## TiSiO4 (P2/c, no. 13)
SCAN results
remark: doubtful: it includes the strain energy of another functional's geometry
E_form: -3.1 eV atom⁻¹

## HfZrTi4N6 (Pm, no. 6)
GGA-PBEsol results
D_calc: 7.438 g/cm³
mean NN distance: 2.134 Å
length of lattice vector a: 5.303 Å
unit cell dimension b: 3.063 Å
length of lattice vector c: 7.493 Å
lattice angle β of the conventional cell: 90.10 deg

## Cd5HgS3TeSe2 (Pm)
Stillinger-Weber (force field) results
polycrystalline shear modulus in the Voigt-Reuss-Hill approximation: 30.29 GPa
Hill-averaged Young's modulus: 76.91 GPa
highest Gamma-point phonon wavenumber of the calculated cell: 358.3 cm-1
enthalpy of mixing ΔH_mix from the Pm end members Cd5HgS3Te3 and Cd5HgS3Se3: 0.565 meV atom⁻¹
polycrystalline Poisson's ratio ν (Hill average): 0.270
longitudinal acoustic velocity (polycrystalline average): 4.060 km/s

## zinc-blende GaP (F-43m, no. 216), neutral vacant gallium site, simulation box of 32 atoms
DFT-LDA results
remark: doubtful: the moment doesn't fit the electron count, so bands are partly filled on this k-mesh
total spin moment per cell: 1.83 μB
maximum local spin moment: 0.121 μB